crystal & space group & functional & result \\
\hline
AlGa$_2$La & No. 63 & DFT (r2SCAN) & ε″ (interband, 0.5 eV) 41; ε″ (interband, 0.75 eV) 38; ε″ (interband, 1 eV) 37; ε″ (interband, 1.25 eV) 41; ε″ (interband, 1.5 eV) 42; ε″ (interband, 2 eV) 28 \\
Al$_4$Pt$_2$NiLa & No. 166 & DFT (r2SCAN) & ε″ (interband, 0.5 eV) 77; ε″ (interband, 0.75 eV) 34; ε″ (interband, 1 eV) 26; ε″ (interband, 1.25 eV) 21; ε″ (interband, 1.5 eV) 15; ε″ (interband, 2 eV) 11 \\
RuV$_2$Ta & No. 216 & DFT (r2SCAN) & ε″ (interband, 0.5 eV) 69; ε″ (interband, 0.75 eV) 53; ε″ (interband, 1 eV) 46; ε″ (interband, 1.25 eV) 37; ε″ (interband, 1.5 eV) 41; ε″ (interband, 2 eV) 34 \\
GaAu$_6$Mg$_5$ & No. 71 & DFT (r2SCAN) & ε″ (interband, 3 eV) 3.7; ε″ (interband, 5 eV) 2.9 \\
In$_2$Ru$_3$La$_{12}$ & No. 139 & DFT (r2SCAN) & ε″ (interband, 0.5 eV) 68; ε″ (interband, 0.75 eV) 50; ε″ (interband, 1 eV) 44; ε″ (interband, 1.25 eV) 40; ε″ (interband, 1.5 eV) 34; ε″ (interband, 2 eV) 23 \\
PdWTi$_2$ & No. 123 & DFT (r2SCAN) & ε″ (interband, 0.5 eV) 60; ε″ (interband, 0.75 eV) 53; ε″ (interband, 1 eV) 36; ε″ (interband, 1.25 eV) 33; ε″ (interband, 1.5 eV) 31; ε″ (interband, 2 eV) 31 \\
Ti$_5$CSb$_3$ & No. 193 & DFT (r2SCAN) & ε″ (interband, 3 eV) 13; ε″ (interband, 5 eV) 11 \\
Ba2Cu & I4/mmm & r2SCAN+rVV10 & ε″ (interband, 0.5 eV) 25; ε″ (interband, 0.75 eV) 23; ε″ (interband, 1 eV) 26; ε″ (interband, 1.25 eV) 32; ε″ (interband, 1.5 eV) 16; ε″ (interband, 2 eV) 6.3 \\
Sn$_2$Zn$_4$Sr$_3$ & No. 12 & DFT (r2SCAN) & ε″ (interband, 0.5 eV) 12; ε″ (interband, 0.75 eV) 15; ε″ (interband, 1 eV) 25; ε″ (interband, 1.25 eV) 31; ε″ (interband, 1.5 eV) 28; ε″ (interband, 2 eV) 15 \\
TaBe2 & Fd-3m & DFT (r2SCAN) & ε″ (interband, 3 eV) 16; ε″ (interband, 5 eV) 7.5 \\
Ga$_2$Pd$_8$Ge & No. 12 & DFT (r2SCAN) & ε″ (interband, 3 eV) 11; ε″ (interband, 5 eV) 6.1 \\
LaNiZnSn2 & P4/nmm & DFT (r2SCAN) & ε″ (interband, 0.5 eV) 58; ε″ (interband, 0.75 eV) 29; ε″ (interband, 1 eV) 20; ε″ (interband, 1.25 eV) 22; ε″ (interband, 1.5 eV) 22; ε″ (interband, 2 eV) 19 \\
Co$_2$LaGeP & No. 107 & DFT (r2SCAN) & ε″ (interband, 0.5 eV) 39; ε″ (interband, 0.75 eV) 29; ε″ (interband, 1 eV) 16; ε″ (interband, 1.25 eV) 15; ε″ (interband, 1.5 eV) 16; ε″ (interband, 2 eV) 13 \\
LaRh2SnP & P4/nmm & DFT (r2SCAN) & ε″ (interband, 0.5 eV) 32; ε″ (interband, 0.75 eV) 41; ε″ (interband, 1 eV) 30; ε″ (interband, 1.25 eV) 23; ε″ (interband, 1.5 eV) 18; ε″ (interband, 2 eV) 13 \\
VIr$_2$Si & No. 123 & DFT (r2SCAN) & ε″ (interband, 0.5 eV) 44; ε″ (interband, 0.75 eV) 15; ε″ (interband, 1 eV) 10; ε″ (interband, 1.25 eV) 12; ε″ (interband, 1.5 eV) 13; ε″ (interband, 2 eV) 21 \\
Ca2MgAgN & P4/mmm & DFT (r2SCAN) & ε″ (interband, 0.5 eV) 50; ε″ (interband, 0.75 eV) 21; ε″ (interband, 1 eV) 8.3; ε″ (interband, 1.25 eV) 4.0; ε″ (interband, 1.5 eV) 2.4; ε″ (interband, 2 eV) 3.3 \\
SrMgRuGa2 & P4/mmm & DFT (r2SCAN) & ε″ (interband, 0.5 eV) 0.80; ε″ (interband, 0.75 eV) 1.2; ε″ (interband, 1 eV) 1.5; ε″ (interband, 1.25 eV) 3.9; ε″ (interband, 1.5 eV) 7.0; ε″ (interband, 2 eV) 11 \\
ThLa$_4$P$_5$ & No. 87 & r2SCAN+rVV10 & ε″ (interband, 0.5 eV) 1.4; ε″ (interband, 0.75 eV) 0.51; ε″ (interband, 1 eV) 0.30; ε″ (interband, 1.25 eV) 0.52; ε″ (interband, 1.5 eV) 3.1; ε″ (interband, 2 eV) 7.9 \\
Ba3Ag2Sn4 & C2/m & DFT (r2SCAN) & ε″ (interband, 3 eV) 11; ε″ (interband, 5 eV) 5.8 \\
AgPtCa$_6$ & No. 38 & DFT (r2SCAN) & ε″ (interband, 3 eV) 2.6; ε″ (interband, 5 eV) 3.2 \\
Y2Ir2Sn & C2/c & DFT (r2SCAN) & ε″ (interband, 3 eV) 14; ε″ (interband, 5 eV) 8.0 \\
Zn$_3$Cu$_9$La & No. 12 & DFT (r2SCAN) & ε″ (interband, 3 eV) 11; ε″ (interband, 5 eV) 6.0 \\
BiLa$_2$N & No. 129 & r2SCAN+rVV10 & ε″ (interband, 3 eV) 12; ε″ (interband, 5 eV) 8.8 \\
Pd5Cu2Ag2 & P-1 & DFT (r2SCAN) & ε″ (interband, 3 eV) 10; ε″ (interband, 5 eV) 5.3 \\